First-principles data

compound & symmetry & functional & E$_{f}$ [eV/atom] \\
\hline
Ni$_{2}$F$_{5}$ & C2/c, No. 15 & r2SCAN+U & -1.98 \\